First-principles data

Task: estimate the r2SCAN+rVV10 result for C(100)-(2×1):H diamond, one H per dimer atom, loaded with 1.0 adsorbed HCl per nm² (1.01 nm² cell) (remark: a rebuilt layer, which a real surface needn't reach; from a provisional projection).
Answer: mean ICOHP per Cl-C bond, added Cl with 1 C neighbors -7.57 eV and mean ICOBI per Cl–C bond, added Cl with 1 C neighbours 0.92